Computed values

According to PBE+D3(BJ), MgHgS2 (P-4m2) (uniaxial [001] strain of -3%, laterally clamped) has an electron effective mass of 0.15 m_e. According to PBEsol, B2NP (P-4m2) (-1.5% equibiaxial strain in (001), other strain components zero) (remark: doubtful) has an electron effective mass of 0.30 m_e. In the lab, unstrained CdTe (F-43m) shows an electron mass of 0.11 m_e (298 K). At the r2SCAN level, zinc-blende cadmium telluride (F-43m) ((001)-plane biaxial strain: +1.2%) shows an electron effective mass of 0.09 m_e. According to BLYP+D3, GaAl2P2As (I-4m2) has an electron effective mass of 0.19 m_e. According to r2SCAN, lithium zinc phosphide (F-43m) (under 4 GPa) has an electron effective mass of 0.31 m_e. According to PBEsol, MgZnSe2 (R3m) has an electron effective mass of 0.12 m_e. At the r2SCAN level, GaAlP2 (P-4m2) (+3.6% equibiaxial strain in (110), other strain components zero) (remark: doubtful) shows an electron effective mass of 0.35 m_e. According to LDA, GaAl2P3 (I-4m2) (uniaxial [001] strain of +1.6%, laterally clamped) has an electron effective mass of 0.34 m_e. At the GLLB-SC level, GaAl2As3 (I-4m2) shows an electron effective mass of 0.14 m_e. At the PBEsol level, beta-cristobalite-type germanium dioxide (I-42d) shows an electron effective mass of 0.49 m_e. At the PBEsol level, cubic BAs (F-43m) (-3% biaxial strain in the (001) plane) shows an electron effective mass of 0.29 m_e. At the PBEsol level, Mg3STe2 (I-4m2) shows an electron effective mass of 0.21 m_e. At the TPSS level, vacancy-ordered double perovskite rubidium hexachlorozirconate (Fm-3m) (remark: doubtful) shows an electron effective mass of 1.99 m_e. At the WC level, w-boron nitride (under 10 GPa) shows an electron effective mass of 0.40 m_e. Experiment gives unstrained Cu2O (Pn-3m) an electron mass of 0.98 m_e. At the PBEsol level, cuprite (cuprous oxide) ((001)-plane biaxial strain: -1.5%) shows an electron effective mass of 0.94 m_e. According to PBEsol, RbInTe2 (I4/mcm) has an electron effective mass of 0.28 m_e. At the PBEsol level, silicon disulfide (P4_12_12) shows an electron effective mass of 0.61 m_e. At the optB86b-vdW level, rock-salt strontium selenide shows an electron effective mass of 0.38 m_e. According to PBE, thallium bismuth sulfide (R-3m) (remark: doubtful: the gap is so narrow that the bands may be inverted) has an electron effective mass of 0.13 m_e. According to PBEsol, Cd2STe (P-4m2) has an electron effective mass of 0.06 m_e. When CdS (P63mc) at ambient pressure is measured, the electron mass is 0.2 m_e (300 K). According to LDA, zinc-blende cadmium sulfide (under 6 GPa) has an electron effective mass of 0.11 m_e. In experiments on unstrained SiC (zincblende, F-43m), the electron mass is 0.31 m_e. At the MS2 level, 3C-silicon carbide (F-43m) (-1.2% uniaxial strain parallel to [110]) shows an electron effective mass of 0.29 m_e. As measured, TiNiSn (half-Heusler, F-43m) has an electron mass of 1.9 m_e (polycrystal, 1.3e+19 carriers per cm³, 298 K, density-of-states, derived from Seebeck coefficient and carrier density, minor Ti6Sn5 and Sn phases, Seebeck and Hall). At the WC level, half-Heusler titanium nickel tin (F-43m) (under 2.5 GPa) shows an electron effective mass of 0.76 m_e. According to PBEsol, CdBeSSe (P3m1) has an electron effective mass of 0.18 m_e.